First-principles data

Formula  Case  Method  Remark  Vacancy-mediated migration barrier of substitutional Cl on Rh sites along [-101], as an Cl–vacancy pair [eV]  Vacancy-mediated migration barrier of substitutional Cl on Rh sites along [1-21], as an Cl–vacancy pair [eV]
Cl transport along the coincidence interface of Rh(111) with α-Al2O3(0001), Al-terminated  3:1 supercell match, relative rotation 30°, with the strain (-2.2% and -2.2%) applied to Al2O3  RPBE  the same calculation in r2SCAN missed its lab check; an idealized interface; the cell's two interfaces act on each other across the thin layer  2.01  2.01